First-principles data

Formula  Symmetry  Method  Remark  Alloy formation enthalpy from the Cmcm parent compounds CsLiSe and CsLiS [meV/atom]
Cs4Li4SeS3  Cm  AM05  doubtful: it includes the strain energy of another functional's geometry  0.821